Computed values

We ran DFT (LDA) on the (001) surface of bcc Fe (Im-3m) (4.3 Å film) and found that its magnetic moment is 2.83 μB/atom.

When RhCu (P-6m2) is calculated with DFT-PBEsol (remark: doubtful), the magnetic moment is 0.20 μB/atom.